Calculated properties

GGA-PBEsol predicts that TiGe2O6 (C2) (+1.5% biaxial strain in the (001) plane) has a ΔE vs. the undeformed cell of 0.663 meV atom⁻¹ and an average in-plane normal stress (+ tensile, − compressive) of 0.654 GPa.
GGA-PBEsol predicts that ordered Hf0.5Zr0.5O2 (P-4m2, No. 115) (-2.25% biaxial strain in the (001) plane, other dimensions held) has a ΔE vs. the undeformed cell of 23.21 meV atom⁻¹ and an average in-plane normal stress (+ tensile, − compressive) of -15.37 GPa.
PET-OMAD-S (machine-learned potential) gives C15 Cu2Mg (-0.75% biaxial strain in the (111) plane) a ΔE vs. the undeformed cell of 0.902 meV atom⁻¹ and an average in-plane normal stress (+ tensile, − compressive) of -1.408 GPa.
MACE-MPA-0 (machine-learned potential) predicts that TaTiC2 (P4/mmm, No. 123) (+1% uniaxial strain along [100]) has a ΔE vs. the undeformed cell of 1.684 meV atom⁻¹ and a uniaxial stress (tension positive) of 5.030 GPa.
PET-OMat-S (machine-learned potential) predicts that PtCo6Fe (P4/mmm, No. 123) (-1.5% biaxial strain in the (110) plane) has a ΔE vs. the undeformed cell of 5.075 meV atom⁻¹ and an average in-plane normal stress (+ tensile, − compressive) of -4.518 GPa.
SevenNet-l3i5 (machine-learned potential) gives Cu2SiO4 (I41/amd, No. 141) (+0.8% biaxial strain in the (001) plane) a ΔE vs. the undeformed cell of 1.132 meV atom⁻¹ and an average in-plane normal stress (+ tensile, − compressive) of 2.093 GPa.
PBE+D3 predicts that alpha-InCuSe2 (+1.5% biaxial strain in the (001) plane) has a ΔE vs. the undeformed cell of 1.922 meV atom⁻¹ and an average in-plane normal stress (+ tensile, − compressive) of 0.877 GPa.
GGA-PBEsol gives Al3Co4Si (R3, No. 146) (-0.8% biaxial strain in the (0001) plane) (remark: doubtful) a ΔE vs. the undeformed cell of 1.526 meV atom⁻¹ and an average in-plane normal stress (+ tensile, − compressive) of -2.820 GPa.